Simulation summary

crystal, system, theory, remark, "log10 of the Eyring rate per bond in s⁻¹ (80 °C, 1 mol/L of etchant)"
the aqueous cleavage of the Si-O bond of Si(OH)3-OSi(OH)3 (a cluster model of SiO2) by OH⁻, "4 further explicit waters, etchant at 1 mol/L, associative path", ωB97M-V/C-PCM//B3LYP-D4, this method missed its lab check; the change with temperature is unreliable, 3.2
Si–Cl bond cleavage by F⁻ in Si(SiH3)3–Cl (a cluster model of halogen-etched silicon) in aqueous solution, "with 4 extra explicit water molecules and 1 M etchant, via an associative route", r2SCAN-D4/SMD//B3LYP-D4, "this method missed its lab check; the change with temperature is unreliable; rough, as its top isn't a saddle", 6.6